Simulation summary

| compound | symmetry | system | theory | ionization energy [eV] |
|---|---|---|---|---|
| monoclinic Pb2SeO4F2 | C2/c | (0 0 1) surface plane, 8.3 Å thick film | TM | 6.29 |
| Na2SrO2 | P-3m1 | (11-20) surface, 5.6 Å film | HSE06 | 4.18 |